Relaxed structures from a DFT study of the reaction Si-Si + CH3OH → Si-OCH3 + H-Si of one molecule with one Si-Si bond in hydrogenated amorphous silicon carbide (SiC:H) with 42% H (modelled as Si40C44H60)

They can include metastable forms, forms that only their symmetry keeps from distorting, and reference structures, such as a clean host or a free molecule. Many lattices were held, and may come from another functional. Learned potentials proposed many of the starting structures, and made any amorphous part.

A cell of the film with the gas or its products, at a minimum along the reaction's path (45 C, 64 H, 1 O and 40 Si atoms), relaxed in r2SCAN+rVV10:
150
Lattice="11.5108 0.0147 0.3365 0.017 11.3964 0.351 0.337 0.3487 11.2962" pbc="T T T"
C 2.794 0.794 0.325
H 0.609 6.473 0.308
H 7.336 1.223 0.394
Si 1.025 1.466 0.477
H 10.116 3.814 0.485
H 8.877 6.175 0.647
H 6.569 8.017 0.577
C 4.183 3.693 0.679
H 3.268 4.251 0.909
C 11.061 0.325 1.048
C 7.944 0.481 0.959
Si 10.278 8.071 1.006
H 5.258 10.153 1.138
Si 9.515 1.474 1.274
H 6.911 5.318 1.432
C 9.373 6.56 1.548
H 4.691 3.451 1.617
Si 1.603 8.934 1.738
H 10.129 5.806 1.818
C 0.953 2.529 2.03
H 1.685 3.348 2.064
H 1.833 5.719 2.24
C 5.17 10.514 2.17
Si 6.653 0.15 2.32
H 4.628 6.702 2.305
Si 3.493 11.444 2.295
H 6.61 8.434 2.42
H 6.139 1.543 2.529
H 11.476 3.002 2.495
C 7.1 5.18 2.505
C 11.154 8.911 2.478
H 7.671 4.244 2.59
H 9.544 1.983 2.678
Si 2.232 7.063 2.738
H 8.194 8.987 2.806
Si 10.944 10.689 2.911
H 6.134 5.028 2.979
Si 8.219 6.635 2.973
C 2.683 9.881 2.965
H 3.674 2.283 3.115
C 4.101 7.215 3.124
C 7.397 8.309 3.17
Si 4.349 9.128 3.242
C 3.266 1.284 3.314
H 9.563 10.861 3.412
Si 1.414 1.48 3.581
H 11.321 4.961 3.857
C 0.563 11.177 4.06
H 3.752 0.912 4.224
C 1.16 7.732 4.224
Si 10.803 8.098 4.249
H 4.051 4.847 4.314
H 1.816 5.075 4.338
C 7.224 11.004 4.391
C 9.31 6.65 4.499
Si 1.73 9.702 4.535
H 8.256 11.321 4.544
H 5.854 2.629 4.586
H 6.589 0.214 4.715
H 0.535 3.431 4.676
Si 4.443 6.25 4.723
H 8.471 3.716 4.807
Si 6.854 9.201 4.762
H 6.408 4.891 4.853
Si 10.383 5.245 4.983
C 5.005 9.255 4.982
H 9.711 0.435 5.127
C 1.139 2.619 5.091
H 9.934 2.763 5.062
H 2.135 3.059 5.234
Si 1.523 6.214 5.235
C 9.414 3.676 5.368
C 6.203 5.826 5.378
H 4.742 8.289 5.444
H 4.158 3.697 5.559
C 5.756 2.59 5.68
H 4.402 0.325 5.835
Si 7.912 6.599 5.849
C 10.524 9.169 5.819
Si 10.939 11.048 5.807
H 5.936 1.57 6.014
O 4.445 2.949 6.111
H 6.517 3.226 6.144
C 3.126 6.615 6.102
C 7.503 8.334 6.323
H 5.9 5.479 6.381
C 11.415 5.93 6.444
C 2.445 9.811 6.435
Si 4.323 10.26 6.395
H 8.187 11.488 6.577
Si 0.529 2.143 6.816
H 3.368 5.876 6.884
Si 9.008 9.163 6.946
Si 11.326 7.79 7.033
C 11.481 0.355 7.105
Si 2.251 8.045 7.054
Si 9.116 3.785 7.203
C 8.357 5.536 7.42
C 8.406 10.91 7.48
H 5.334 7.144 7.555
H 8.094 2.824 7.709
H 1.67 4.612 7.737
H 7.347 5.243 7.765
Si 6.319 8.229 7.778
H 3.733 0.447 7.948
C 5.429 9.862 7.91
Si 1.474 10.797 7.896
Si 11.725 4.937 7.988
H 6.325 1.044 8.071
C 10.748 3.354 8.055
C 9.939 8.08 8.272
C 2.793 0.338 8.507
H 4.321 3.268 8.505
Si 6.822 11.033 8.493
Si 9.917 11.403 8.461
Si 2.119 2.094 8.616
Si 8.808 6.718 8.812
H 4.789 9.834 8.803
C 2.666 7.795 8.858
H 3.733 7.982 9.025
H 2.514 6.722 9.051
C 3.515 3.183 9.245
H 11.47 5.786 9.177
C 7.261 7.645 9.329
H 3.127 4.194 9.431
C 0.594 10.062 9.446
Si 10.36 9.433 9.482
C 9.87 0.884 9.718
Si 10.621 2.61 9.811
H 6.573 6.923 9.8
C 0.851 2.03 9.959
H 9.294 5.941 9.988
Si 1.64 8.706 10.134
C 7.185 10.633 10.262
H 11.438 6.996 10.527
H 4.742 11.002 10.487
H 5.55 1.924 10.644
Si 3.298 11.208 10.633
Si 7.654 8.88 10.694
H 6.332 11.013 10.824
Si 11.538 11.705 10.812
Si 4.209 2.542 10.893
C 0.458 7.563 10.957
C 9.449 9.394 11.147
Si 8.738 11.215 11.094
H 8.834 3.665 11.257
C 2.712 9.573 11.347
C 9.873 3.325 11.373
H 5.178 4.716 11.409
H 3.645 9.002 11.52

A cell of the film with the gas or its products, at a minimum along the reaction's path (45 C, 64 H, 1 O and 40 Si atoms), relaxed in r2SCAN+rVV10:
150
Lattice="11.5108 0.0147 0.3365 0.017 11.3964 0.351 0.337 0.3487 11.2962" pbc="T T T"
C 2.809 0.791 0.315
H 0.622 6.471 0.297
H 7.346 1.225 0.388
Si 1.036 1.46 0.466
H 10.132 3.811 0.467
H 8.868 6.184 0.629
H 6.578 8.033 0.555
C 4.263 3.66 0.698
C 7.956 0.482 0.949
C 11.075 0.32 1.035
H 3.369 4.214 1.004
Si 10.29 8.068 0.99
H 5.291 10.16 1.127
Si 9.53 1.473 1.262
H 6.849 5.341 1.474
C 9.377 6.559 1.527
H 4.833 3.39 1.593
Si 1.621 8.928 1.723
H 10.127 5.796 1.786
C 0.97 2.526 2.017
H 1.7 3.346 2.047
H 1.857 5.717 2.217
C 5.193 10.516 2.159
Si 6.674 0.147 2.322
H 4.651 6.699 2.273
Si 3.514 11.436 2.281
H 6.635 8.435 2.403
H 6.156 1.542 2.534
H 11.493 2.998 2.485
H 7.74 4.255 2.525
C 7.127 5.168 2.523
C 11.174 8.905 2.462
H 9.565 1.981 2.664
Si 2.259 7.059 2.72
H 8.221 8.983 2.794
C 2.705 9.877 2.95
Si 10.961 10.682 2.896
Si 8.236 6.631 2.964
H 3.683 2.286 3.099
H 6.214 4.953 3.07
C 4.129 7.211 3.098
C 7.419 8.309 3.156
Si 4.373 9.118 3.224
C 3.284 1.283 3.301
H 9.582 10.855 3.399
Si 1.428 1.477 3.567
H 11.344 4.958 3.834
C 0.584 11.174 4.044
H 3.76 0.891 4.21
C 1.183 7.731 4.207
Si 10.823 8.092 4.232
H 4.072 4.828 4.258
H 1.834 5.074 4.312
C 7.246 11.002 4.391
H 5.413 2.282 4.455
C 9.336 6.651 4.481
Si 1.752 9.696 4.519
H 8.284 11.304 4.529
H 6.641 0.234 4.726
H 0.553 3.423 4.664
Si 4.471 6.21 4.684
Si 6.875 9.197 4.749
H 8.474 3.702 4.801
H 9.945 2.76 5.035
H 6.396 4.799 5.003
Si 10.401 5.24 4.958
C 5.026 9.238 4.963
H 9.733 0.433 5.11
C 1.168 2.618 5.079
O 5.955 2.568 5.205
H 2.156 3.085 5.213
Si 1.547 6.209 5.216
C 9.431 3.676 5.34
C 6.222 5.812 5.386
H 4.763 8.269 5.416
H 4.481 0.305 5.782
Si 7.931 6.586 5.827
C 10.546 9.165 5.8
Si 10.958 11.043 5.791
H 4.387 3.684 6.047
C 3.152 6.607 6.076
C 5.108 2.895 6.299
C 7.521 8.323 6.307
H 5.909 5.622 6.426
C 11.435 5.926 6.423
C 2.473 9.814 6.42
Si 4.357 10.246 6.372
H 8.212 11.485 6.558
H 4.56 2.018 6.664
Si 0.541 2.14 6.801
H 3.392 5.872 6.862
Si 9.028 9.154 6.926
Si 11.349 7.786 7.013
Si 2.278 8.039 7.031
C 11.503 0.353 7.089
H 5.763 3.245 7.1
Si 9.124 3.776 7.17
C 8.381 5.53 7.403
C 8.434 10.901 7.456
H 5.338 7.155 7.562
H 8.091 2.816 7.657
H 1.673 4.614 7.733
H 7.37 5.24 7.748
Si 6.34 8.227 7.765
H 3.761 0.421 7.947
C 5.454 9.862 7.891
Si 1.494 10.793 7.881
H 6.362 1.048 8.004
C 10.758 3.347 8.035
Si 11.729 4.935 7.969
C 9.962 8.076 8.255
Si 9.936 11.397 8.443
C 2.813 0.344 8.498
Si 6.848 11.038 8.458
Si 2.125 2.095 8.61
H 4.274 3.497 8.605
Si 8.831 6.713 8.795
C 2.684 7.789 8.84
H 4.814 9.834 8.785
H 2.529 6.717 9.03
H 3.751 7.973 9.013
H 11.462 5.782 9.156
C 3.459 3.241 9.29
C 7.283 7.644 9.313
C 0.614 10.059 9.431
Si 10.378 9.429 9.465
H 2.96 4.184 9.56
C 9.884 0.88 9.701
Si 10.63 2.606 9.794
H 6.597 6.922 9.788
C 0.861 2.022 9.948
H 9.31 5.94 9.975
Si 1.657 8.7 10.118
C 7.202 10.64 10.234
H 5.535 1.922 10.548
H 11.456 6.989 10.512
H 4.758 10.996 10.476
Si 3.315 11.204 10.624
Si 7.67 8.885 10.671
H 6.343 11.013 10.793
Si 11.549 11.698 10.798
Si 4.217 2.543 10.89
C 0.473 7.559 10.941
C 9.465 9.397 11.13
Si 8.75 11.217 11.079
H 8.849 3.663 11.245
C 2.729 9.568 11.331
C 9.888 3.322 11.358
H 5.223 4.697 11.408
H 3.663 8.999 11.504

A cell of the film with the gas or its products, at a minimum along the reaction's path (45 C, 64 H, 1 O and 40 Si atoms), relaxed in r2SCAN+rVV10:
150
Lattice="11.5108 0.0147 0.3365 0.017 11.3964 0.351 0.337 0.3487 11.2962" pbc="T T T"
C 2.874 0.766 0.325
H 7.407 1.21 0.311
Si 1.111 1.476 0.345
H 5.081 4.24 0.494
H 6.647 8.031 0.5
H 8.931 6.163 0.563
C 11.156 0.324 0.904
C 8.024 0.474 0.874
Si 10.35 8.053 0.905
C 4.519 3.496 1.075
H 5.289 10.185 1.08
Si 9.605 1.469 1.153
H 6.902 5.383 1.381
H 3.665 4.019 1.518
C 9.438 6.552 1.456
H 10.187 5.793 1.73
Si 1.674 8.91 1.657
C 1.01 2.531 1.894
H 5.172 3.145 1.875
H 1.755 3.336 1.96
C 5.234 10.515 2.126
H 1.906 5.698 2.155
H 4.697 6.677 2.233
Si 6.737 0.139 2.254
H 11.541 3.023 2.347
H 6.678 8.445 2.336
Si 3.541 11.415 2.287
H 7.764 4.272 2.425
C 7.167 5.195 2.43
C 11.223 8.891 2.377
H 6.248 1.531 2.492
H 9.655 1.982 2.554
Si 2.302 7.042 2.66
H 8.262 8.997 2.73
Si 11.016 10.676 2.769
Si 8.284 6.642 2.885
C 2.749 9.842 2.902
H 6.242 4.996 2.962
C 4.17 7.188 3.054
C 7.464 8.316 3.087
H 3.716 2.24 3.159
Si 4.419 9.1 3.178
H 9.626 10.873 3.24
C 3.267 1.252 3.308
Si 1.409 1.466 3.451
H 11.346 4.947 3.762
C 0.599 11.145 3.943
C 1.211 7.71 4.142
H 3.674 0.851 4.244
Si 10.858 8.079 4.15
H 4.09 4.794 4.254
H 1.865 5.05 4.26
C 7.305 10.993 4.326
H 0.51 3.463 4.419
C 9.366 6.653 4.409
Si 1.784 9.687 4.453
H 8.347 11.28 4.46
Si 4.49 6.184 4.64
H 6.696 0.231 4.654
H 8.445 3.803 4.688
Si 6.915 9.195 4.686
C 1.001 2.617 4.901
H 9.85 2.777 4.923
H 6.435 4.788 4.896
Si 10.416 5.241 4.893
C 5.069 9.243 4.913
H 9.75 0.396 5.01
H 1.984 2.992 5.229
Si 1.577 6.191 5.156
C 9.379 3.707 5.257
C 6.257 5.788 5.31
H 4.807 8.278 5.376
C 10.567 9.131 5.72
Si 10.968 10.988 5.68
H 4.554 0.336 5.769
Si 7.957 6.588 5.753
H 4.909 2.93 5.919
C 3.173 6.61 6.021
C 7.549 8.314 6.241
H 5.959 5.565 6.345
Si 4.404 10.268 6.317
C 11.461 5.908 6.357
C 2.514 9.841 6.363
Si 0.234 2.108 6.512
H 8.242 11.451 6.491
H 3.398 5.877 6.813
Si 11.386 7.773 6.94
Si 9.062 9.128 6.861
C 11.488 0.309 6.976
C 4.609 3.116 6.958
Si 2.312 8.055 6.966
O 3.251 2.763 7.101
Si 9.045 3.792 7.09
H 4.766 4.184 7.171
C 8.379 5.552 7.343
H 1.38 2.264 7.415
C 8.462 10.872 7.391
H 7.985 2.845 7.541
H 5.386 7.129 7.497
H 5.272 2.539 7.617
H 1.63 4.555 7.75
H 7.36 5.299 7.691
Si 6.373 8.214 7.704
C 5.488 9.844 7.84
Si 1.56 10.868 7.815
H 3.867 0.347 7.917
H 6.417 1.021 7.933
C 10.679 3.316 7.908
Si 11.7 4.889 7.891
C 10.006 8.061 8.189
Si 6.887 11.01 8.404
Si 9.96 11.364 8.372
C 2.921 0.399 8.472
Si 2.56 2.248 8.607
Si 8.861 6.714 8.738
H 4.851 9.81 8.734
C 2.735 7.794 8.767
H 3.805 7.972 8.924
H 2.577 6.722 8.96
H 11.349 5.691 9.087
H 4.267 4.042 9.207
C 7.321 7.651 9.253
C 0.681 10.073 9.329
Si 10.441 9.417 9.393
C 9.965 0.867 9.617
Si 10.717 2.589 9.684
C 3.536 3.414 9.725
H 6.639 6.929 9.734
C 1.003 2.049 9.78
H 9.316 5.932 9.92
Si 1.719 8.718 10.036
H 2.787 4.087 10.17
C 7.267 10.642 10.177
H 11.527 6.99 10.407
H 4.828 10.988 10.444
H 5.64 1.914 10.646
Si 7.727 8.886 10.611
Si 3.389 11.218 10.6
Si 11.66 11.714 10.668
C 0.531 7.565 10.842
H 6.425 11.029 10.751
Si 8.831 11.21 11.008
Si 4.364 2.536 11.129
H 8.925 3.642 11.108
C 9.529 9.386 11.055
C 9.965 3.312 11.242
C 2.78 9.57 11.27
H 3.71 8.993 11.435
H 1.032 6.828 11.487
H 10.532 4.158 11.651

A cell of the film after the reaction (45 C, 64 H, 1 O and 40 Si atoms), relaxed in r2SCAN+rVV10:
150
Lattice="11.5108 0.0147 0.3365 0.017 11.3964 0.351 0.337 0.3487 11.2962" pbc="T T T"
H 0.678 6.483 0.227
C 2.898 0.757 0.301
H 7.447 1.273 0.33
Si 1.137 1.455 0.343
H 5.092 4.249 0.298
H 6.624 8.117 0.516
H 8.899 6.2 0.585
C 11.175 0.322 0.924
C 8.048 0.522 0.891
C 4.407 3.598 0.858
Si 10.348 8.071 0.923
H 3.51 4.186 1.076
H 5.299 10.246 1.096
Si 9.643 1.491 1.177
H 6.889 5.41 1.434
C 9.422 6.579 1.472
H 10.162 5.807 1.736
Si 1.684 8.91 1.676
H 4.901 3.343 1.798
C 1.06 2.529 1.855
H 0.102 3.05 1.948
H 1.842 3.296 1.931
C 5.248 10.566 2.145
H 1.954 5.697 2.191
H 4.73 6.703 2.248
Si 6.748 0.2 2.265
H 6.694 8.502 2.348
Si 3.544 11.443 2.297
C 11.239 8.893 2.392
H 6.245 1.596 2.477
H 7.783 4.312 2.467
C 7.171 5.225 2.479
H 9.712 1.994 2.583
Si 2.332 7.051 2.678
H 8.284 9.033 2.744
Si 11.024 10.672 2.789
Si 8.288 6.685 2.914
C 2.769 9.857 2.903
H 6.256 5.011 3.023
C 4.201 7.223 3.062
C 7.476 8.364 3.101
H 3.693 2.273 3.155
Si 4.445 9.132 3.181
C 3.243 1.289 3.324
H 9.632 10.871 3.251
Si 1.372 1.463 3.443
H 11.325 4.969 3.791
C 0.616 11.123 3.953
H 3.686 0.876 4.238
H 4.122 4.845 4.232
C 1.236 7.715 4.151
Si 10.874 8.092 4.172
H 1.874 5.045 4.302
C 7.313 11.055 4.339
H 11.261 2.945 4.424
C 9.382 6.727 4.428
Si 1.81 9.682 4.458
H 8.354 11.348 4.481
H 6.698 0.284 4.67
C 0.571 2.591 4.724
Si 4.509 6.229 4.653
Si 6.938 9.248 4.698
H 9.409 2.961 4.77
H 1.207 3.475 4.831
H 8.236 4.234 4.912
H 6.418 4.824 4.944
Si 10.403 5.298 4.915
C 5.092 9.274 4.918
H 9.781 0.281 5.028
Si 1.587 6.208 5.18
H 3.055 3.087 5.313
C 9.21 3.898 5.282
C 6.252 5.822 5.363
H 4.843 8.304 5.379
Si 11.024 10.944 5.723
H 4.554 0.347 5.753
Si 7.967 6.635 5.791
C 10.613 9.11 5.763
C 3.192 6.636 6.029
H 9.84 1.808 6.288
C 7.564 8.363 6.254
Si 4.416 10.28 6.323
H 4.131 2.256 6.448
C 3.326 2.997 6.361
H 5.943 5.601 6.397
C 11.478 5.926 6.382
C 2.536 9.841 6.369
H 8.296 11.476 6.505
Si 11.267 2.08 6.649
H 3.695 3.964 6.715
H 3.445 5.932 6.835
Si 9.087 9.148 6.888
C 11.57 0.293 7.021
Si 11.399 7.774 6.978
Si 2.329 8.067 6.983
O 2.172 2.604 7.109
Si 9.081 3.864 7.152
C 8.388 5.618 7.396
C 8.491 10.893 7.408
H 5.397 7.19 7.512
H 8.062 2.905 7.663
H 7.37 5.343 7.73
Si 6.39 8.27 7.718
C 5.507 9.897 7.844
Si 1.581 10.846 7.826
H 3.896 0.356 7.94
H 6.417 1.081 7.895
H 1.67 4.82 7.932
C 10.761 3.396 7.967
Si 11.735 4.963 7.956
C 10.021 8.082 8.225
Si 6.908 11.069 8.401
Si 9.994 11.375 8.381
C 2.944 0.329 8.487
Si 2.45 2.102 8.683
H 4.663 3.242 8.716
H 4.871 9.857 8.738
Si 8.859 6.763 8.788
C 2.754 7.809 8.784
H 2.607 6.735 8.969
H 3.82 8.003 8.953
H 11.252 5.793 9.086
C 7.32 7.718 9.278
C 3.808 3.154 9.399
Si 10.449 9.438 9.421
C 0.696 10.076 9.365
C 9.985 0.895 9.622
H 3.409 4.167 9.557
Si 10.737 2.613 9.686
C 0.994 2.03 9.796
H 6.632 6.998 9.755
H 9.278 5.985 9.985
Si 1.721 8.708 10.059
C 7.279 10.713 10.182
H 11.523 6.984 10.433
H 4.86 10.934 10.47
Si 7.72 8.953 10.629
Si 3.422 11.164 10.617
Si 11.654 11.704 10.692
H 5.742 1.822 10.815
H 6.447 11.11 10.763
C 0.526 7.564 10.865
Si 4.419 2.481 11.037
Si 8.844 11.258 11.019
H 8.986 3.682 11.144
C 9.529 9.426 11.082
C 10.021 3.331 11.267
C 2.798 9.539 11.292
H 3.719 8.947 11.46
H 10.606 4.169 11.667

A cell of the film with the gas or its products, at a minimum along the reaction's path (45 C, 64 H, 1 O and 40 Si atoms), relaxed in r2SCAN+rVV10:
150
Lattice="11.3069 0.6532 0.2007 0.643 11.8084 0.0345 0.1989 0.0314 11.1319" pbc="T T T"
C 4.054 2.772 0.326
Si 9.002 5.202 0.264
H 3.67 1.773 0.54
H 11.186 6.119 0.464
H 3.063 10.42 0.473
C 10.35 12.14 0.463
Si 9.127 2.098 0.721
C 7.211 2.213 0.692
H 1.635 6.122 0.7
Si 1.489 8.531 0.836
Si 5.731 5.377 0.855
H 5.446 6.845 0.87
C 10.891 9.248 0.978
Si 6.591 0.52 1.14
H 1.594 4.254 1.239
C 10.383 6.044 1.207
C 7.495 5.066 1.522
H 5.589 10.138 1.562
H 5.244 0.64 1.719
Si 3.99 3.97 1.744
C 8.249 8.189 1.768
Si 10.095 10.902 1.902
H 10.77 5.404 2.006
Si 10.136 7.785 1.956
H 3.045 0.986 2.135
C 2.194 4.364 2.145
Si 7.537 3.29 2.209
C 8.26 11.356 2.433
C 9.335 2.762 2.452
H 10.119 3.516 2.547
H 2.044 5.345 2.591
Si 7.666 6.575 2.583
C 2.18 8.551 2.556
C 5.677 9.884 2.629
H 2.811 7.675 2.737
H 5.082 8.973 2.737
H 2.775 9.459 2.711
H 1.849 3.617 2.87
Si 7.555 9.666 2.918
C 3.478 1.017 3.139
H 0.562 6.243 3.184
H 9.439 2.033 3.256
Si 4.632 2.545 3.407
H 5.569 5.702 3.36
C 6.556 2.432 3.506
H 8.789 6.341 3.538
H 5.488 7.478 3.531
C 10.923 10.684 3.636
C 6.125 6.606 3.656
C 11.076 7.598 3.692
Si 0.739 8.573 3.713
Si 4.912 11.215 3.75
H 2.631 1.188 3.826
H 11.536 11.571 3.882
Si 7.153 0.683 3.956
H 4.09 6.002 4.057
H 8.196 4.723 4.449
O 3.206 6.17 4.412
H 3.88 10.491 4.556
H 3.512 8.212 4.802
C 8.122 9.574 4.814
C 6.242 11.83 4.87
H 9.356 1.257 5.076
H 1.437 4.682 5.087
H 1.2 8.813 5.099
Si 9.703 10.645 5.122
C 4.572 3.071 5.18
Si 6.464 3.253 5.181
C 8.517 0.575 5.261
C 3.309 7.265 5.318
H 1.259 2.943 5.355
C 7.596 4.721 5.374
Si 6.78 6.383 5.38
Si 10.506 7.122 5.527
C 1.565 3.886 5.831
H 2.34 7.329 5.806
Si 8.402 7.971 5.752
Si 6.803 10.429 5.939
Si 4.987 1.371 5.985
H 9.609 3.259 6.095
H 4.077 7.095 6.072
H 2.638 0.828 6.239
H 11.597 7.824 6.249
H 5.717 9.426 6.193
Si 3.363 3.874 6.311
H 5.73 6.41 6.417
C 6.611 2.056 6.568
Si 8.911 4.445 6.676
H 3.742 5.224 6.772
C 3.516 0.61 6.864
H 10.986 9.454 6.919
C 10.277 10.284 6.91
H 4.255 11.331 6.927
H 0.838 11.676 6.926
Si 7.855 0.785 7.022
C 10.231 5.768 6.998
H 11.252 2.465 7.25
Si 0.475 4.151 7.337
H 2.77 8.014 7.527
H 3.428 3.09 7.576
C 8.418 8.094 7.624
C 7.49 11.09 7.596
H 5.576 4.237 7.717
H 3.282 0.96 7.868
Si 11.122 11.606 7.931
Si 6.503 3.107 7.987
Si 8.806 9.807 8.049
C 11.203 3.117 8.126
H 7.438 7.856 8.051
H 11.578 8.4 8.165
C 8.142 3.944 8.304
H 6.604 6.207 8.251
Si 9.723 6.97 8.474
H 3.26 10.595 8.487
C 9.075 0.946 8.595
H 0.648 2.069 8.624
C 2.842 7.898 8.612
H 2.442 4.224 8.832
C 1.516 4.812 8.822
H 3.893 7.656 8.834
H 4.682 2.139 8.93
Si 9.537 2.858 8.977
C 11.274 7.873 9.083
Si 6.533 11.872 9.122
C 5.738 1.926 9.166
Si 7.369 5.411 9.231
Si 2.438 9.634 9.243
H 5.187 11.252 9.219
Si 1.666 6.608 9.328
C 11.938 10.758 9.36
H 0.94 4.426 9.685
H 5.083 4.835 9.78
C 9.187 9.731 9.889
C 8.694 6.48 10.051
H 0.905 0.761 10.223
Si 10.917 9.342 10.158
Si 9.231 11.599 10.222
C 6.036 4.677 10.308
H 3.664 3.195 10.614
H 6.778 8.481 10.614
Si 0.951 11.246 10.596
Si 5.988 2.821 10.744
C 9.864 3.512 10.738
C 7.413 11.52 10.701
H 10.96 3.603 10.834
Si 8.233 8.275 10.88
H 7.234 10.463 10.898
C 2.156 6.922 11.132
C 2.37 10.078 11.093
H 3.26 6.893 11.151

A cell of the film with the gas or its products, at a minimum along the reaction's path (45 C, 64 H, 1 O and 40 Si atoms), relaxed in r2SCAN+rVV10:
150
Lattice="11.3069 0.6532 0.2007 0.643 11.8084 0.0345 0.1989 0.0314 11.1319" pbc="T T T"
Si 9.034 5.221 0.289
C 4.051 2.845 0.374
H 3.108 10.416 0.446
H 11.234 6.129 0.503
C 10.387 12.156 0.486
H 3.64 1.855 0.578
Si 9.153 2.117 0.745
C 7.231 2.238 0.728
H 1.675 6.131 0.664
Si 1.517 8.551 0.825
Si 5.785 5.404 0.89
H 5.497 6.871 0.89
C 10.92 9.264 0.994
Si 6.624 0.54 1.17
C 10.417 6.061 1.23
H 1.634 4.4 1.506
C 7.541 5.086 1.554
H 5.598 10.139 1.585
H 5.275 0.66 1.747
Si 4.059 4.034 1.804
C 8.271 8.206 1.793
Si 10.131 10.917 1.928
H 10.78 5.42 2.04
Si 10.154 7.803 1.972
H 3.093 1.019 2.146
Si 7.568 3.314 2.247
C 2.34 4.6 2.316
C 9.365 2.775 2.478
C 2.213 8.618 2.543
C 8.297 11.378 2.463
H 10.15 3.527 2.576
H 2.296 5.658 2.574
Si 7.666 6.598 2.624
H 2.966 7.841 2.701
H 2.714 9.584 2.682
C 5.7 9.908 2.656
H 5.112 9.001 2.808
Si 7.579 9.688 2.945
C 3.514 1.051 3.154
H 2.019 4.023 3.189
H 0.541 6.216 3.194
H 9.471 2.041 3.277
Si 4.666 2.569 3.446
H 5.48 5.771 3.418
C 6.588 2.461 3.553
H 8.79 6.374 3.585
H 5.492 7.521 3.593
C 6.114 6.635 3.667
C 11.093 7.608 3.709
Si 0.78 8.565 3.718
C 10.964 10.682 3.675
H 2.659 1.219 3.833
Si 4.946 11.249 3.765
H 11.576 11.57 3.918
Si 7.188 0.706 3.987
H 2.387 6.787 4.332
H 8.142 4.8 4.507
H 3.888 10.565 4.57
C 8.145 9.591 4.837
H 3.865 6.035 4.935
C 6.278 11.847 4.891
H 9.391 1.267 5.106
C 3.14 6.829 5.124
O 3.855 8.047 5.139
H 1.308 8.753 5.104
H 3.224 8.783 5.119
Si 9.726 10.652 5.149
C 4.585 3.064 5.232
Si 6.475 3.277 5.232
H 1.505 4.794 5.183
C 8.55 0.588 5.291
H 1.273 3.053 5.324
C 7.555 4.777 5.441
Si 6.706 6.435 5.413
Si 10.489 7.141 5.547
Si 8.38 7.98 5.775
C 1.605 3.946 5.872
Si 5.024 1.364 6.019
Si 6.827 10.443 5.966
H 9.585 3.297 6.09
H 2.644 6.63 6.079
H 5.746 9.451 6.232
H 2.677 0.8 6.287
H 11.571 7.861 6.266
Si 3.385 3.802 6.413
H 5.617 6.515 6.412
C 6.636 2.067 6.609
Si 8.9 4.475 6.704
C 3.568 0.567 6.89
H 11.009 9.469 6.945
C 10.299 10.297 6.933
H 4.318 11.287 6.912
H 0.858 11.692 6.945
H 3.808 5.108 6.951
C 10.237 5.784 7.021
Si 7.885 0.8 7.052
H 11.239 2.496 7.233
Si 0.481 4.173 7.363
H 2.788 8.021 7.471
H 3.365 2.954 7.63
C 8.432 8.111 7.648
C 7.516 11.111 7.624
H 5.59 4.234 7.765
H 3.345 0.874 7.91
Si 11.141 11.623 7.95
Si 6.523 3.11 8.035
C 11.217 3.131 8.123
H 7.455 7.88 8.086
Si 8.826 9.823 8.071
H 11.583 8.423 8.177
C 8.161 3.954 8.339
H 6.633 6.21 8.261
Si 9.736 6.989 8.495
H 3.264 10.606 8.455
C 9.103 0.963 8.623
H 0.672 2.061 8.597
C 2.856 7.905 8.561
C 1.518 4.825 8.847
H 3.909 7.668 8.776
H 2.433 4.221 8.878
H 4.69 2.147 8.971
Si 9.563 2.873 9
C 11.292 7.889 9.095
C 5.744 1.935 9.216
Si 2.455 9.64 9.217
Si 6.558 11.88 9.16
Si 7.39 5.425 9.258
Si 1.69 6.63 9.316
H 5.22 11.244 9.263
C 11.956 10.768 9.37
H 0.927 4.469 9.712
H 5.106 4.875 9.826
C 9.209 9.746 9.911
C 8.716 6.497 10.075
H 0.932 0.774 10.217
Si 10.938 9.356 10.172
Si 9.261 11.613 10.248
C 6.063 4.7 10.341
H 6.8 8.501 10.634
Si 0.983 11.258 10.599
H 3.682 3.287 10.657
C 7.448 11.536 10.735
Si 5.996 2.849 10.787
C 9.896 3.528 10.76
H 10.992 3.612 10.857
Si 8.253 8.292 10.905
H 7.271 10.48 10.938
C 2.193 6.948 11.115
H 3.298 6.923 11.13
C 2.409 10.084 11.068
